Computed values

- ScTaO4 [P-4m2]: PBE (remark: doubtful: it includes the strain energy of another functional's geometry) enthalpy of formation -3.02 eV atom⁻¹
- TiSnS4 [P3m1]: LDA enthalpy of formation -1.03 eV atom⁻¹
- 6H-CGe, started as P63mc (form 2): TPSS (remark: doubtful: it includes the strain energy of another functional's geometry) enthalpy of formation 0.38 eV atom⁻¹
- rhombohedral BrGa$_{2}$P [R3m]: rev-vdW-DF2 enthalpy of formation -0.34 eV atom⁻¹
- SrTiO3 [R3m]: PBE enthalpy of formation -3.12 eV atom⁻¹ [lab value: SrTiO3 (perovskite, Pm-3m): formation enthalpy -397 kcal/mol (298 K)]
- orthorhombic La$_{2}$Mn$_{2}$RhSi$_{5}$ [Ibam]: PBE enthalpy of formation -0.64 eV atom⁻¹
- orthorhombic NbReS$_{8}$W$_{2}$ [Pmm2]: LDA (remark: doubtful: it includes the strain energy of another functional's geometry) enthalpy of formation -0.97 eV atom⁻¹
- Mg2Cu3O5 [I-4m2]: SCAN (remark: doubtful: it includes the strain energy of another functional's geometry) enthalpy of formation -1.51 eV atom⁻¹